DFT results

low-density amorphous InGaZnO₄ (4.75 g/cm³), Ga atom (neighbours O at 1.82, 1.84 and 1.89 Å; H at 1.64 Å; nearest metal In at 3.16 Å; 1.64 Å from the defect) at an O vacancy holding two H (charge 0; as two H on metals; the missing O was bonded to 2 In and 1 Ga; nearest metals Ga at 1.7 Å, In at 2.0 Å, In at 2.4 Å, Ga at 3.3 Å and Zn at 3.8 Å) by LAK on r²SCAN geometries (remark: such values missed their lab check; a learned potential made the glass) -> ⁷¹Ga NMR quadrupolar coupling parameter C_Q 18.4 MHz, EFG asymmetry parameter η 0.53